S substituting for Si at the coincidence interface of C54 TiSi2(001) with Ta-terminated WC-type TaN(0001) (area per solute 1.38 nm², commensurate at 7:19 surface cells, twist angle of 4.2°, in-plane strains of -1.2% and -1.8% in TaN, lattice axes labelled a < b < c) was studied in PBEsol (remark: not checked against measurements; an idealized interface, with no sites tried inside the TaN), where its segregation energy from a substitutional site in bulk TiSi2 (negative if bound) (most stable site) equals -1.19 eV.
Within PBEsol, substitutional Cl on Si sites at the (101) twin boundary of C54-TiSi2 (0.80 nm² of boundary area per solute atom, cell axes in order of increasing length a, b, c) (remark: not checked against measurements) is found to have a segregation energy from a substitutional site in bulk TiSi2 (negative if bound) (most stable site) of 0.07 eV.
Ti substituting for Si at the coincidence interface of C54 TiSi2(001) with bcc Ta(110) (one antisite atom per 1.18 nm², matched at 6:15 surface cells, rotated by 10.7°, Ta strained by 1.6% and 0.2%, with a the shortest axis and c the longest) was studied in r2SCAN (remark: not checked against measurements; an idealized interface, with no sites tried inside the Ta), where its segregation energy from a substitutional site in bulk TiSi2 (negative if bound) (most stable site) equals -2.01 eV.
P substituting for Ti at the coherent interface of C54 TiSi2(001) with O-terminated α-quartz SiO2(0001) (one solute atom per 0.59 nm², matched at 1:1 surface cells, rotated by 0.1°, SiO2 strained by -2.9% and -3.4%, with a the shortest axis and c the longest) was studied in RPBE (remark: not checked against measurements; an idealized interface, with no sites tried inside the SiO2; the solute relaxes over 1 Å off that site), where its segregation energy from a substitutional site in bulk TiSi2 (negative if bound) (most stable site) equals -2.23 eV.
B substituting for Si at the coincidence interface of C54 TiSi2(001) with Ti-terminated TiN(111) (substituting on the most compressed Si site, one solute atom per 1.38 nm², matched at 7:19 surface cells, rotated by 4.2°, TiN strained by -3.1% and -3.6%, with a the shortest axis and c the longest) was studied in r2SCAN (remark: not checked against measurements; an idealized interface, with no sites tried inside the TiN; the host has moments that may be an artifact; the interface was relaxed in a higher electronic state), where its segregation energy from a substitutional site in bulk TiSi2 (negative if bound) equals -0.43 eV.
Within RPBE, Cl substituting for Ti at the coincidence interface of C54 TiSi2(001) with Si-terminated 3C-SiC(111) (area per solute 0.59 nm², commensurate at 3:7 surface cells, twist angle of 10.7°, in-plane strains of 1.6% and 1% in SiC, lattice axes labelled a < b < c) (remark: not checked against measurements; an idealized interface, with no sites tried inside the SiC; the two sides sheared, so it depends on the coverage; the solute relaxes over 1 Å off that site) is found to have a segregation energy from a substitutional site in bulk TiSi2 (negative if bound) (most stable site) of -3.39 eV.
Cl substituting for Si at the metastable form of the coincidence interface of C54 TiSi2(001) with N-terminated wurtzite AlN(000-1) (substituting for Si 1.4 Å from the interface plane, one solute atom per 0.79 nm², matched at 4:9 surface cells, rotated by 0.1°, AlN strained by 2.5% and 1.9%, with a the shortest axis and c the longest) was studied in r2SCAN (remark: not checked against measurements; an idealized interface, with no sites tried inside the AlN; the clean interface may be only metastable; the solute relaxes over 1 Å off that site), where its segregation energy from a substitutional site in bulk TiSi2 (negative if bound) equals -0.21 eV.
Within PBEsol, Al substituting for Ti at the coincidence interface of C54 TiSi2(001) with Ru(0001) (one solute atom per 0.79 nm², matched at 1:3 surface cells, rotated by 29.9°, Ru strained by 2% and 1.4%, with a the shortest axis and c the longest) (remark: not checked against measurements; an idealized interface, with no sites tried inside the Ru) is found to have a segregation energy from a substitutional site in bulk TiSi2 (negative if bound) (most stable site) of -1.77 eV.